DFT results

DFT (r2SCAN) run on Mg3AgSn2 (P4/mmm) finished: bare conduction-electron plasma energy Ep = 8.66 eV, smallest eigenvalue of the unscreened plasma frequency tensor = 7.57 eV, lowest plasmon energy = 12.15 eV, plasmonic quality factor −ε1/ε2 at 633 nm = 1.5, solar-weighted absorptance of an optically thick sample = 16 %, VLT (10 nm film) = 22 %
DFT (r2SCAN) run on MgWPt6 (Fm-3m) finished: bare conduction-electron plasma energy Ep = 4.07 eV, solar-weighted absorptance of an optically thick sample = 35 %, VLT (10 nm film) = 11 %, mean imaginary dielectric constant ε₂ due to interband transitions at wavelengths of 800 to 2500 nm = 50
DFT (r2SCAN) run on MgAg₅Sb (P4/mmm, No. 123) finished: bare conduction-electron plasma energy Ep = 6.93 eV, smallest eigenvalue of the unscreened plasma frequency tensor = 6.70 eV, lowest plasmon energy = 8.25 eV, plasmonic quality factor −ε1/ε2 at 633 nm = 1.6, solar-weighted absorptance of an optically thick sample = 21 %, VLT (10 nm film) = 34 %
DFT (r2SCAN) run on Y2Ir12Si7 (P-3) finished: bare conduction-electron plasma energy Ep = 2.07 eV, smallest eigenvalue of the unscreened plasma frequency tensor = 1.75 eV, lowest plasmon energy = 22.37 eV, solar-weighted absorptance of an optically thick sample = 46 %, VLT (10 nm film) = 20 %, hyperbolic bandwidth = 0.00 eV
r2SCAN+rVV10 run on BaRuSi (Cmcm, No. 63) finished: bare conduction-electron plasma energy Ep = 2.17 eV, smallest eigenvalue of the unscreened plasma frequency tensor = 1.93 eV, lowest plasmon energy = 10.75 eV, solar-weighted absorptance of an optically thick sample = 60 %, VLT (10 nm film) = 44 %, hyperbolic bandwidth = 0.00 eV
DFT (r2SCAN) run on TaNiRhPt (I-4m2) finished: bare conduction-electron plasma energy Ep = 4.56 eV, smallest eigenvalue of the unscreened plasma frequency tensor = 4.33 eV, lowest plasmon energy = 21.96 eV, solar-weighted absorptance of an optically thick sample = 43 %, VLT (10 nm film) = 16 %, hyperbolic bandwidth = 0.00 eV
DFT (r2SCAN) run on Ni2ZnSi2 (P-3m1) finished: bare conduction-electron plasma energy Ep = 5.20 eV, lowest plasmon energy = 18.80 eV, solar-weighted absorptance of an optically thick sample = 48 %, VLT (10 nm film) = 24 %, hyperbolic bandwidth = 0.00 eV, mean imaginary dielectric constant ε₂ due to interband transitions at wavelengths of 800 to 2500 nm = 14
r2SCAN+rVV10 run on Ta₂Se (P4/nmm, No. 129) finished: bare conduction-electron plasma energy Ep = 2.88 eV, smallest eigenvalue of the unscreened plasma frequency tensor = 2.18 eV, lowest plasmon energy = 22.16 eV, plasmonic quality factor −ε1/ε2 at 633 nm = 0.14, solar-weighted absorptance of an optically thick sample = 45 %, VLT (10 nm film) = 32 %
DFT (r2SCAN) run on GdZnGa (P6₃/mmc, No. 194) finished: bare conduction-electron plasma energy Ep = 4.11 eV, smallest eigenvalue of the unscreened plasma frequency tensor = 3.75 eV, lowest plasmon energy = 13.96 eV, plasmonic quality factor −ε1/ε2 at 633 nm = 0.11, solar-weighted absorptance of an optically thick sample = 47 %, VLT (10 nm film) = 32 %
DFT (r2SCAN) run on Mg2Ag3Zn2 (C2/m) finished: bare conduction-electron plasma energy Ep = 7.50 eV, smallest eigenvalue of the unscreened plasma frequency tensor = 7.30 eV, lowest plasmon energy = 9.07 eV, plasmonic quality factor −ε1/ε2 at 633 nm = 0.62, solar-weighted absorptance of an optically thick sample = 23 %, VLT (10 nm film) = 22 %
DFT (r2SCAN) run on SrMg₃In (P2₁/m, No. 11) finished: bare conduction-electron plasma energy Ep = 3.63 eV, smallest eigenvalue of the unscreened plasma frequency tensor = 3.00 eV, lowest plasmon energy = 10.30 eV, plasmonic quality factor −ε1/ε2 at 633 nm = 0.31, solar-weighted absorptance of an optically thick sample = 34 %, VLT (10 nm film) = 20 %
DFT (r2SCAN) run on Cu₃MgTe₄ (P4̄3m, No. 215) finished: bare conduction-electron plasma energy Ep = 3.97 eV, lowest plasmon energy = 2.25 eV, above-plasmon transparency window width = 0.00 eV, plasmonic quality factor −ε1/ε2 at 633 nm = 1.5, solar-weighted absorptance of an optically thick sample = 41 %, VLT (10 nm film) = 87 %
r2SCAN+U run on YbU(BO₃)₂ (R3̄, No. 148) finished: bare conduction-electron plasma energy Ep = 0.46 eV, lowest plasmon energy = 0.33 eV, onset of interband transitions = 3.86 eV, above-plasmon transparency window width = 3.54 eV, solar-weighted absorptance of an optically thick sample = 90 %, VLT (10 nm film) = 97 %
DFT (r2SCAN) run on SrAu₂InAl (P4/nmm, No. 129) finished: bare conduction-electron plasma energy Ep = 5.16 eV, smallest eigenvalue of the unscreened plasma frequency tensor = 3.51 eV, lowest plasmon energy = 8.28 eV, plasmonic quality factor −ε1/ε2 at 633 nm = 1.0, solar-weighted absorptance of an optically thick sample = 27 %, VLT (10 nm film) = 30 %
DFT (r2SCAN) run on Pd2Cu3Ga8 (Cmmm) finished: bare conduction-electron plasma energy Ep = 6.66 eV, smallest eigenvalue of the unscreened plasma frequency tensor = 5.81 eV, lowest plasmon energy = 14.73 eV, plasmonic quality factor −ε1/ε2 at 633 nm = 0.43, solar-weighted absorptance of an optically thick sample = 26 %, VLT (10 nm film) = 17 %
DFT (r2SCAN) run on Pd₂TeSe₂ (P2₁/m, No. 11) finished: bare conduction-electron plasma energy Ep = 3.46 eV, smallest eigenvalue of the unscreened plasma frequency tensor = 2.27 eV, lowest plasmon energy = 16.28 eV, plasmonic quality factor −ε1/ε2 at 633 nm = 0.35, solar-weighted absorptance of an optically thick sample = 41 %, VLT (10 nm film) = 29 %